Simulation summary

Crystal; Space group; System; Theory; Remark; Result
tetragonal Ta₂NbAl₂; P4/mbm, tetragonal; -; PBEsol; -; "elastic stiffness constant C33 267.8 GPa; elastic stiffness constant C44 137.1 GPa; Poisson's ratio from the Hill-averaged bulk and shear moduli 0.250; polycrystalline longitudinal elastic wave velocity vl 5.620 km/s; polycrystalline shear wave velocity 3.246 km/s; elastic-constant Debye temperature TD 420.1 K"
VNbO4; Pmma; -; r2SCAN+D3(BJ); -; formation energy per atom -2.6 eV per atom
monoclinic Sc₂Hf₂N₃; C2/m, monoclinic; -; PBEsol; -; incompressibility 191 GPa
tetragonal Sc₂TiAs₃; I4/mmm, tetragonal; -; LDA (VWN); -; density of states within about 0.2 eV of the Fermi energy 0.448 states/eV per atom
rhombohedral Na₂CdSnBr₆; R3, rhombohedral; point defect In_Sn, 1 of 4 replaced; PBE0; -; "computed energy gap between occupied and unoccupied states 1.510 eV; total spin magnetic moment of the cell 1 μ_B; maximum site-projected spin moment 0.367 μ_B"
trigonal Se; P3121; Mn substituting for Se, 11.1% Mn; LDA; -; "total spin magnetic moment of the cell 3 μ_B; maximum site-projected spin moment 2.804 μ_B"
tetragonal Pd₃Au(100) surface; I4/mmm, tetragonal; 5.9-Å-thick slab; HSE06; doubtful: it includes the strain energy of another functional's geometry; surface energy σ 1.4 J m-2
trigonal ScNi₂P₂; P3̄m1, trigonal; point defect Nb_Sc, 1 of 6 replaced; AM05; -; density of states within about 0.4 eV of the Fermi energy 0.686 states/eV per atom
tetragonal Sc₉ZrAl₂; P4/mmm, tetragonal; point defect Sn_Al, 1 of 4 replaced; LDA; doubtful: it includes the strain energy of another functional's geometry; ΔE_sub -0.9 eV
ZnIn2SnO6; R3; neutral Zn-on-In antisite (site 1 of 2), 40-atom cell; PBEsol; -; "total spin magnetic moment of the cell 1 μ_B; maximum site-projected spin moment 0.092 μ_B"
TiMoSe4; C2/m; sheet, 2 layers; r2SCAN+rVV10; -; energy of cleavage 0.4 J m-2
monoclinic WMo₂Al₈; C2/m, monoclinic; point defect Ga_Al (next to 8 Al, 3 Mo and 1 W), 1 of 24 replaced; r²SCAN; -; density of states within about 0.4 eV of the Fermi energy 0.172 states/eV per atom